DFT results

We ran rev-vdW-DF2//r2SCAN+rVV10 on the reaction H2O(g) → OH* + H* (dissociative adsorption; OH goes to the Si adatom and H to the Si rest atom) at an adatom and the nearest rest atom (bare Si and bare Si) on clean Si(111)-2×2 with adatoms (1.54 nm² cell) (remark: not checked against measurements) and found that its adsorption energy before reaction (negative if bound) is -0.34 eV and its reaction energy (from the separated reactants to the product) is -2.25 eV.

We ran r2SCAN+rVV10 on the reaction O-H* + SiH2(NHtBu)2 → O-SiH2(NHtBu)* + tBuNH2 (first ligand exchange) on α-cristobalite SiO2(101) terminated by 4.9 non-geminal single silanol groups per nm² (1.63 nm² slab cell) (remark: not checked against measurements) and found that its adsorption energy before reaction (negative if bound) is -1.15 eV, its reaction energy (from the separated reactants to the separated products) is -1.21 eV, its reaction energy (from the separated reactants to the adsorbed products, before desorption) is -1.70 eV and its desorption energy of the gaseous product is 0.49 eV.